Calculated properties

| formula | space group | case | functional | WF [eV] | lab value |
|---|---|---|---|---|---|
| fluorite-type CoSi2 | Fm-3m | (110) surface, 7.5 Å film | DFT (PBEsol) | 5.03 | CoSi2 (Fm-3m): work function 4.4 eV |
| MnSe | - | (001) slab, approximately 10 Å thick | DFT (PBE) | 3.99 | - |
| NbS4W | Cm, no. 8 | nanosheet, 2-layer | DFT-LDA | 6.21 | - |
| (10-10)-oriented LiPt2Sn surface | P63/mmc, no. 194 | 11.7-Å-thick slab | DFT (PBE) | 4.57 | - |